First-principles data

ferroelectric t-PbZr₀.₅Ti₀.₅O₃(001) (P4mm) between (001)-oriented nickel plates with no voltage across them, 16 cation planes thick, ending in (Zr,Ti)O2 below and PbO above, ordered alloy, fcc Ni strained to fit the film, single domain, polarized toward the top interface | r²SCAN+rVV10 (remark: not checked against measurements) | out-of-plane polarization at the film center normalized to the bulk value: 97 %